{"compound": "Ti₃Nb₁₃", "space_group": "Pm3̄m", "system": "(211) facet", "method": "r2SCAN", "surface energy σ [J m-2]": 2.33}
{"compound": "Ag₈RuV₇F₄₈", "space_group": "R3̄", "method": "HSE06", "computed energy band gap [eV]": 2.07}
{"compound": "strontium peroxide", "space_group": "I4/mmm", "method": "an optimally tuned hybrid (PBE-based)", "tuned fraction of short-range exact exchange [%]": 37.7, "Wannier spread Ω of the orbital used for tuning [Å²]": 1.58}
{"compound": "chalcopyrite magnesium silicon phosphide", "method": "the study of doping limits (r2SCAN, against HSE06's band edges)", "upper limit of the Fermi level under n-type doping, measured down from the CBM [eV]": -0.437, "p-type Fermi-level pinning energy above the valence-band maximum [eV]": 0.29}